{"compound": "rutile SnO2", "space_group": "P42/mnm", "system": "Ta on Sn's site next to Zn on Sn's site, charge 0, spin 1/2, about Cs symmetry, nucleus: Sn with 6 O at 2.01 to 2.14 Å, 2.14 Å from the atom with the most spin", "method": "PBEsol on HSE06 geometries", "remark": "the isotropic part lacks core polarization", "isotropic component of the tin-119 hyperfine tensor [MHz]": 162, "A_dip(¹¹⁹Sn) (A∥ = A_iso + 2A_dip) [MHz]": 3.57}